Calculated properties

We ran binary-encounter-Bethe (BEB) theory on G0W0 levels//ωB97X-D3(BJ) on gaseous HfCp(OMe)3 (name: (cyclopentadienyl)trimethoxohafnium) (remark: not checked against measurements) and found that its σ$_{max}$ (total electron-impact ionization) is 31.3 Å² and its energy of the electron-impact ionisation cross-section maximum is 77 eV.